compound & symmetry & case & method & remark & surface formation energy [J/m²] \\
\hline
Cs2SnCl2I2 & I4/mmm & (100) surface, 13.8 Å film & r2SCAN & - & 0.15 \\
tetragonal Hf$_{4}$InSn intermetallic & P4/mcc & (101) slab, 8.6 Å thick layer & HSE06 & doubtful: it includes the strain energy of another functional's geometry & 1.59 \\
(010) orthorhombic MoPAs surface & Cmc2$_{1}$ & 22.9 Å thick layer & r2SCAN & - & 1.07 \\
Cu3Sn & P63/mmc & (11-20) surface, 8.2 Å film & HSE06 & doubtful: it includes the strain energy of another functional's geometry & 1.18 \\